vdW-DF-cx run on LaScO3 (space group P21/m), neutral Sc-on-La antisite, 30-atom cell, from the pure elements (remark: doubtful: it includes the strain energy of another functional's geometry) finished: formation energy = 1.13 eV
r2SCAN+SOC run on monoclinic CaIrNi (space group #12), neutral Ca vacancy (VCa), 36-atom simulation cell, with respect to the elemental phases (remark: doubtful: it includes the strain energy of another functional's geometry) finished: formation energy = 2.62 eV